Simulation summary

| Crystal | System | Theory | Remark | ¹³⁹La isotropic hyperfine coupling constant [MHz] | b(¹³⁹La) (A∥ = a<sub>iso</sub> + 2b) [MHz] |
|---|---|---|---|---|---|
| hexagonal lanthanum oxide | Ti dopant on a La site, charge +2, spin 1/2, about Cs symmetry, nucleus: La with 7 O at 2.35 to 2.83 Å, 4.98 Å from the atom with the most spin, mean of 2 alike | DD-PBE0 on HSE06 geometries | the isotropic part lacks core polarization | 2.06 | 0.67 |